First-principles data

Al(N(CH3)2)3 adsorbed on Al-terminated RuAl(100) precovered with 6.2 CO per nm², 1.61 nm² cell by rev-vdW-DF2 (remark: an adsorbed state may be short-lived) → largest Al-N bond length inside the adsorbate 1.85 angstrom, largest C-N bond length inside the adsorbate 1.45 angstrom, C–H bond length in the adsorbate 1.16 angstrom